Calculated properties

PBEsol ΔSCF on HSE06 geometries run on fully strained Al0.25Ga0.75N epilayer on GaN(0001), Ga atom (bonded to 3 N at 1.95 to 2.00 Å; 1.9 Å from the defect's centre; 4.1 Å into the GaN from the interface at the N face (000-1) of GaN) at an N vacancy (charge 0; spin moment 1 μB; 3.6 Å into the GaN from the interface at the N face (000-1) of GaN) in a stack (remark: atoms' shifts narrowly missed their lab check; one small model of the interface; the alloy is an ordered stand-in) finished: initial-state Ga 2p CLS vs. the mean line of the defect-free GaN interior = 0.35 eV
r²SCAN ΔSCF run on zinc-blende gallium arsenide, Ga–Mg defect pair (Ga_As–Mg_Ga), charge -1, atom: Ga with 3 Ga at 2.38 Å and 1 Mg at 2.93 Å, part of the defect (remark: such values missed their lab check, which had only other elements; one k-point can split like atoms by about 0.3 eV) finished: initial-state Ga 2p binding-energy shift with respect to the pristine crystal = -0.64 eV